Q: What does PET-MAD-S 1.6 (machine-learned potential) give for Pb3CdSnTe5 (R3m) (R3m ordering, 21% unlike pairs)?
A: The formation energy is -0.45 eV/atom.